Calculated properties

compound  case  theory  remark  result
gaseous MnF2  name: manganese difluoride  binary-encounter-Bethe (BEB) theory on G0W0 levels//ωB97X-D3(BJ)  not checked against measurements  electron-impact ionisation rate coefficient for Maxwellian electrons at kT = 2 eV 4.2e-17 m³/s; electron-impact ionisation rate coefficient for Maxwellian electrons at kT = 3 eV 5.2e-16 m³/s; electron-impact ionisation rate coefficient for Maxwellian electrons at kT = 5 eV 4.7e-15 m³/s; electron-impact ionisation rate coefficient for Maxwellian electrons at kT = 10 eV 3e-14 m³/s
solid Al2(C12H18N2O2)(Me)4 (C12H18N2O2 has SMILES CC([O-])=CC(C)=NCCN=C(C)C=C(C)[O-])  molecular crystal in the P1̄ structure, primitive cell of 1 formula unit  r2SCAN+rVV10//rev-vdW-DF2  the same calculation in rev-vdW-DF2 missed its lab check on differences between like compounds; melting and decomposition are ignored; a very soft mode may overstate the entropy and pressure  vapour pressure at 150 °C expressed as log₁₀(p/Pa) -0.2; vapour pressure at 200 °C expressed as log₁₀(p/Pa) 1.9; vapour pressure at 250 °C expressed as log₁₀(p/Pa) 3.6